Simulation summary

| formula | symmetry | case | theory | remark | result |
|---|---|---|---|---|---|
| Ir4Rh4Ni | - | (110) film, about 11 Å thick (on the ordered crystal's own axes), with Pd for the outermost Ir | HISS | - | electronic DOS in a window of about ±0.2 eV centered on the Fermi energy 0.833 states/eV per atom |
| Mg4IrPdIn2 (11-20) | P-6m2, #187 | slab thickness = 4.6 Å | PBEsol | - | electronic DOS in a window of about ±0.2 eV centered on the Fermi energy 0.488 states/eV per atom |
| BaCu2Si | P63/mmc | (10-10) surface, 7.2 Å film | MGGAC | doubtful | electronic DOS in a window of about ±0.2 eV centered on the Fermi energy 0.272 states/eV per atom |
| Y6MnSn2 (10-10) | P-62m, #189 | slab thickness = 7.0 Å | HISS | - | electronic DOS in a window of about ±0.2 eV centered on the Fermi energy 0.430 states/eV per atom; spin polarisation near the Fermi level -60.76 %; largest atomic spin magnetic moment 4.492 Bohr magnetons |
| Hf4TiN5 (0 0 1) | I4/m, #87 | slab thickness = 8.9 Å | r2SCAN+SOC | - | electronic DOS in a window of about ±0.2 eV centered on the Fermi energy 0.381 states/eV per atom |
| Pt10GeSi4 (1 0 0) | C2/m, #12 | slab thickness = 10.2 Å | HSE06 | - | electronic DOS in a window of about ±0.2 eV centered on the Fermi energy 0.260 states/eV per atom |
| BaNi2SnSb | P4/nmm, #129 | - | BEEF-vdW | doubtful | electronic DOS in a window of about ±0.2 eV centered on the Fermi energy 0.619 states/eV per atom |
| Ta4CS5 | C2/m | (100) surface, 21.9 Å film | r²SCAN | - | electronic DOS in a window of about ±0.2 eV centered on the Fermi energy 0.221 states/eV per atom |
| Pt2SnBi | P-6m2 | (11-20) surface, 10.6 Å film | AM05 | doubtful | electronic DOS in a window of about ±0.2 eV centered on the Fermi energy 0.459 states/eV per atom |
| MnPtGe (11-20) | P-6m2, #187 | slab thickness = 4.2 Å | HSE06 | - | electronic DOS in a window of about ±0.2 eV centered on the Fermi energy 0.452 states/eV per atom; spin polarisation near the Fermi level -5.05 %; largest atomic spin magnetic moment 4.374 Bohr magnetons |
| LaPdSn2 | Cmcm, #63 | - | HISS | - | electronic DOS in a window of about ±0.2 eV centered on the Fermi energy 0.348 states/eV per atom |
| B19′ NiTi (0 0 1) | - | slab thickness = 13.9 Å | WC | - | electronic DOS in a window of about ±0.2 eV centered on the Fermi energy 0.797 states/eV per atom |
| Zr3Ir2RhGa3 (10-10) | P-62m, #189 | slab thickness = 12.4 Å | HSE06 | - | electronic DOS in a window of about ±0.2 eV centered on the Fermi energy 0.432 states/eV per atom |
| Nb5CrMn4 | P4/mmm, #123 | - | PBEsol | - | electronic DOS in a window of about ±0.2 eV centered on the Fermi energy 0.612 states/eV per atom; spin polarisation near the Fermi level -7.83 %; Hill shear modulus 80.34 GPa; isotropic Young's modulus in the Voigt–Reuss–Hill (VRH) scheme 216.2 GPa; elastic constant C11 424.3 GPa; elastic constant C12 141.8 GPa |
| Rh3Sn4 | - | (100) film, about 12 Å thick, with Cu for the outermost Rh | HISS | - | electronic DOS in a window of about ±0.2 eV centered on the Fermi energy 0.440 states/eV per atom |
| HfNbMn2 | P4/mmm, #123 | - | LDA | - | electronic DOS in a window of about ±0.2 eV centered on the Fermi energy 0.874 states/eV per atom; Fermi-surface average of vF 3.525 10⁵ m/s; largest atomic spin magnetic moment 0.001 Bohr magnetons |
| gallium (Ga) | - | (010) film, approximately 12 Å thick | PBEsol | doubtful | electronic DOS in a window of about ±0.2 eV centered on the Fermi energy 0.410 states/eV per atom |
| MnIr3Al2 | P-3m1 | (10-10) surface, 14.7 Å film | optB88-vdW | - | electronic DOS in a window of about ±0.2 eV centered on the Fermi energy 0.521 states/eV per atom; spin polarisation near the Fermi level 29.81 %; largest atomic spin magnetic moment 3.413 Bohr magnetons |
| AlB2-type ScZn2 (11-20) | - | slab thickness = 4.3 Å | HSE06 | - | electronic DOS in a window of about ±0.2 eV centered on the Fermi energy 0.699 states/eV per atom |
| MgScNiCu (1 1 0) | F-43m, #216 | slab thickness = 4.4 Å | HSE06 | - | electronic DOS in a window of about ±0.2 eV centered on the Fermi energy 0.635 states/eV per atom |
| YbAuIn2 (0 0 1) | Cmcm, #63 | slab thickness = 3.8 Å | HSE06 | doubtful | electronic DOS in a window of about ±0.2 eV centered on the Fermi energy 0.750 states/eV per atom |
| Ta2Ru5As (1 0 0) | Pbam, #55 | slab thickness = 8.1 Å | r²SCAN | - | electronic DOS in a window of about ±0.2 eV centered on the Fermi energy 0.753 states/eV per atom |
| BaPd2Ge (11-20) | P6_3/mmc, #194 | slab thickness = 6.6 Å | HSE06 | - | electronic DOS in a window of about ±0.2 eV centered on the Fermi energy 0.440 states/eV per atom |
| IrRh2Zn | I4/mmm, #139 | - | LDA (VWN) | - | electronic DOS in a window of about ±0.2 eV centered on the Fermi energy 0.757 states/eV per atom; Fermi-surface average of vF 3.498 10⁵ m/s |
| Zr2NiZn3 (10-10) | P6_3/mmc, #194 | slab thickness = 13.2 Å | HISS | - | electronic DOS in a window of about ±0.2 eV centered on the Fermi energy 0.599 states/eV per atom |
| Fe2Ir (0 0 1) | C2/m, #12 | slab thickness = 17.5 Å | LDA | - | electronic DOS in a window of about ±0.2 eV centered on the Fermi energy 1.237 states/eV per atom; spin polarisation near the Fermi level -6.90 %; largest atomic spin magnetic moment 2.724 Bohr magnetons |
| HfVSe3Te | Cm, #8 | - | rVV10 | - | electronic DOS in a window of about ±0.2 eV centered on the Fermi energy 0.541 states/eV per atom; spin polarisation near the Fermi level 71.17 %; largest atomic spin magnetic moment 1.379 Bohr magnetons |
| Ta2Al3 (1 0 0) | Fdd2, #43 | slab thickness = 9.1 Å | BEEF-vdW | - | electronic DOS in a window of about ±0.2 eV centered on the Fermi energy 0.411 states/eV per atom |
| Ca2Ni2GaC | Immm, #71 | - | HSE06 | - | electronic DOS in a window of about ±0.2 eV centered on the Fermi energy 0.273 states/eV per atom |
| GdNiAl | P-62m | (10-10) surface, 17.7 Å film | HSE06 | - | electronic DOS in a window of about ±0.2 eV centered on the Fermi energy 0.516 states/eV per atom; spin polarisation near the Fermi level 19.13 %; largest atomic spin magnetic moment 7.279 Bohr magnetons |
| Ni2CuAl3 | P4/mmm | (110) surface, 4.1 Å film | mTASK | doubtful | electronic DOS in a window of about ±0.2 eV centered on the Fermi energy 0.482 states/eV per atom |
| Y3Ag2Al | P4/mmm, #123 | - | SOGGA | - | electronic DOS in a window of about ±0.2 eV centered on the Fermi energy 0.674 states/eV per atom |